Calculated properties

| compound | symmetry | case | theory | ⁶⁹Ga nuclear quadrupole coupling eQV_zz/h [MHz] | Voronoi spin population of the atom [electrons] |
|---|---|---|---|---|---|
| wurtzite gallium nitride | P6_3mc | Sb-for-Ga substitution, charge +1, spin 1/2, about C3v symmetry, nucleus: Ga with 4 N at 1.92 to 1.97 Å, 3.88 Å from the atom with the most spin, mean of 6 alike | r2SCAN on HSE06 geometries | 12.8 | 0.002 |